HISS predicts that the point defect Sb_Se in Cu₂CdSiS₂Se₂ in Fmm2, orthorhombic (1 out of 8) (remark: doubtful) has a computed widest band gap in the vicinity of the Fermi level of 0.934 eV. PET-OMAD-S (machine-learned potential) predicts that Ti2Au2C in R-3m has an elastic stiffness c44 of 63.56 GPa, a polycrystalline Poisson's ratio ν (Hill average) of 0.335, a polycrystalline longitudinal sound velocity of 4.426 km s⁻¹, a transverse acoustic velocity vT in polycrystalline form of 2.206 km s⁻¹ and a Debye characteristic temperature from elastic data of 303.9 K. PBEsol predicts that the point defect Ir_Pt (4-fold site) in Y₂Pt₃CuGe₄ in C222, orthorhombic (1 out of 9) has a density of states within about 0.4 eV of the Fermi energy of 0.456 states/eV per atom. PBEsol predicts that Cd substituting for Ga in Cu2InGaSe4 in I-42m (1 in 4) has a substitution energy of 0.52 eV.